Calculated properties

- AlH(CH3)_ad on the RhAl(110) facet terminated by both Al and Rh and already bearing Cl adatoms at an areal density of 5.9 nm⁻², 1.01 nm² surface supercell: rev-vdW-DF2 (remark: this method missed its lab check on clean surfaces) reaction energy for formation from Al(s) and CH4(g) -1.38 eV
- CH3CHOH adsorbed on Rh(111) precovered with 3.0 CH2CHCH2 per nm², 1.01 nm² cell: optB88-vdW//rev-vdW-DF2 (remark: the same calculation in rev-vdW-DF2 missed its lab check on clean surfaces) reaction energy to form it from the gases CH4, H2O and H2 1.65 eV, ΔΔE_ads vs. clean surface (positive = weaker binding) 0.40 eV
- SiHI2 coadsorbed with a pre-existing acetylacetonate adlayer (1.9 acac per nm²) on a Ni/Si-terminated NiSi(111) slab, 1.54 nm² cell, acac: acetylacetonate: optB88-vdW//rev-vdW-DF2 (remark: the same calculation in rev-vdW-DF2 missed its lab check on clean surfaces) reaction energy to form it from the gases HI, SiH4 and H2 -2.63 eV
- near-interfacial H_i defect in an a-HfO2/a-In2O3 stack, z = 0.9 Å into a-In2O3 (z = 0 at interface 1), nearest bonded atoms 1 O at q = +1 and 1 In at q = -1, εF = ε_VBM of a-In2O3, μ set by molecular H2: DFT-r2SCAN (remark: one site in one model; not checked against measurements) defect formation energy in charge state +1 -2.63 eV